DFT results

ZnAl [Fd-3m, no. 227] was studied in SCAN, where its electronic density of states near the Fermi level (within about 0.2 eV) equals 0.340 states/eV per atom and its mean Fermi velocity ⟨v_F⟩ equals 13.75 10⁵ m/s.